First-principles data

Within r²SCAN, GaIn2O4F [Pnma] is found to have a net spin moment of 0.00 μB/atom.